Fe on Mo's site beside O on S's site in free-standing monolayer 2H-MoS2; HSE06 hybrid DFT (remark: a hybrid suits the metal reservoir poorly; not checked against measurements); formation energy when neutral (from bcc Fe, O2 gas, bcc Mo and α-S): 2.56 eV
Ga-site As in free-standing GaSe single layer; HSE06 hybrid DFT (remark: a lower bound, as the guest's own compounds aren't counted; not checked against measurements); defect formation energy in the neutral charge state, Ga-rich limit, elemental solid As reference: 2.41 eV; defect formation energy in the neutral charge state, Se-rich limit, elemental solid As reference: 1.00 eV
Hf on Mo's site beside an adatom of H in free-standing monolayer 2H-MoSe2; r2SCAN+rVV10 (remark: the same atoms are lower as another defect; a lower bound, as the guest's own compounds aren't counted; not checked against measurements); Mo-rich formation energy of the neutral defect, with Hf and H chemical potentials set by hcp Hf and gaseous H₂: -0.16 eV; Se-rich formation energy of the neutral defect, with Hf and H chemical potentials set by hcp Hf and gaseous H₂: -2.20 eV
Sc_S in free-standing monolayer 2H-WS₂; HSE06 hybrid DFT (remark: not checked against measurements); formation energy for q = 0, from elemental hcp Sc and α-S: 2.32 eV